## cesium tetrafluoroarsenate(III) in C2, #5
rev-vdW-DF2 results
theoretical band gap: 4.7 eV

## Ga4In3PtSr2 in P-4m2, #115
optB88-vdW results
theoretical band gap: 0.0 eV

## beta-silicon nitride, uniaxial strain ∥ [0001]: -1.6%
HSE06@PBE results
theoretical band gap: 6.0 eV
observed: unstrained Si3N4 (amorphous): band gap = 5.0 eV (298 K)

## Al6CuAgPt2 in P3m1, #156
GGA-PBEsol results
theoretical band gap: 0.0 eV

## CdBa3O4 in Cmmm, #65
revM11 results
theoretical band gap: 8.1 eV

## Ti2Al2O7 in C2/m, #12
SCAN results
theoretical band gap: 3.4 eV

## Sn2MnMo3C2 in P3m1, #156
GGA-PBEsol results
theoretical band gap: 0.0 eV

## TiHfC in P4/nmm, #129
LAK results
theoretical band gap: 0.0 eV

## C5H5BrClN in Pca2_1, #29, at 1 gigapascals
DFT-LDA results
theoretical band gap: 2.7 eV

## zirconium silicate in I4_1/amd, #141, +1% isotropic strain within the (110) plane
GLLB-SC results
theoretical band gap: 8.1 eV
observed: unstrained ZrSiO4 (body-centred tetragonal, I41/amd): band gap = 6.5 eV (approximate experimental value)

## wurtzite AlP in P63mc, -2.25% biaxial strain in the (0001) plane
GW (G0W0 from PBEsol) results
theoretical band gap: 2.6 eV
observed: unstrained AlP (adamantine, F-43m): band gap = 2.41 eV (300 K)

## ScY2La3O9 in P3m1, #156
M11 results
theoretical band gap: 10.1 eV

## C14H12CoN2O10 in P-1, #2, at 2 gigapascals
rVV10 results
theoretical band gap: 0.7 eV

## cesium lead bromide in I4/mcm, #140
HSE results
theoretical band gap: 2.5 eV

## MoHfN2 in P-6m2, #187, -0.75% isotropic strain within the (10-10) plane
GGA-PBEsol results
theoretical band gap: 0.0 eV

## In4AlN5 in Cm, -1.5% biaxial strain in the (001) plane, other dimensions held
GGA-PBEsol results
theoretical band gap: 0.2 eV

## Cu2CaSrO4 in I4/mmm, #139
r2SCAN+D3(BJ) results
theoretical band gap: 0.0 eV

## ZrSeTe in P3m1, #156, -1.2% isotropic strain within the (0001) plane
HSE results
theoretical band gap: 0.0 eV

## Sn2Ru in Fm-3m, #225
HSE results
theoretical band gap: 0.0 eV

## CsBiS2 in R3m, on the lattice of CsBiSe2
DFT-LDA results
theoretical band gap: 1.0 eV
observed: unstrained CsBiS2 (β, CsSbS2 type, P21/c): band gap = 1.43 eV

## MgHg3Se4 in R3m
OFR2 results
theoretical band gap: 0.0 eV

## ZrSi3C2Ge2 in P-4m2, #115
GGA-PBEsol results
theoretical band gap: 0.0 eV

## InGa3AsP3 in Amm2
r²SCAN results
theoretical band gap: 0.9 eV

## BaCdO2 in P4/nmm
PBEsol+D3(BJ) results
theoretical band gap: 1.0 eV

## Co4Fe4SiGe3 in Cm, #8
r²SCAN results
theoretical band gap: 0.0 eV

## AgCu2I4 in P-42m, +1% biaxial strain in the (110) plane
HSE results
theoretical band gap: 0.0 eV

## Ni2Se in Cmcm, #63, uniaxial strain ∥ [001]: +2%
DFT-LDA results
theoretical band gap: 0.0 eV

## HfFeNaTe4 in Cm, #8
HISS results
theoretical band gap: 0.0 eV

## beta-zinc tetraborate
DD-r2SCANH results
theoretical band gap: 9.5 eV

## SbInO3 in Pnma, #62
DSH results
theoretical band gap: 3.3 eV

## Ag4Au4Ge in I4/mmm, #139
HSE results
theoretical band gap: 0.0 eV

## Ga2SeS in R3m, #160
DFT-LDA results
theoretical band gap: 1.0 eV